Computed values

r²SCAN shifted to the HSE06 gap run on SrV₃O₉ (C222₁, #20) finished: n∞ = 2.19, high-frequency dielectric constant = 4.80, long-wavelength refractive-index anisotropy = 0.717, birefringence Δn at 589 nm = 1.392, direct absorption onset at α = 1 μm⁻¹ = 1.61 eV, calculated absorption onset relative to the band gap = 0.06 eV
r²SCAN+rVV10 shifted to the HSE06 gap run on KCuSbBr₆ (C2, #5) finished: n∞ = 2.10, high-frequency dielectric constant = 4.40, optical constant n at 589 nm = 2.12, long-wavelength refractive-index anisotropy = 0.135, birefringence Δn at 589 nm = 0.263, direct absorption onset at α = 1 μm⁻¹ = 1.48 eV